First-principles data

[revPBE0] IrCs4S4 (C2/m), +3% uniaxial strain along [100], other dimensions held (remark: not the ground state): net magnetic moment = 0.33 μB/atom
[r2SCAN meta-GGA] Mn6CAs2 (P-31m), at 10 GPa: density of states within about 0.2 eV of the Fermi level = 0.929 states/eV per atom, spin polarisation near the Fermi level = 15.90 %, largest spin moment on one atom = 0.948 μB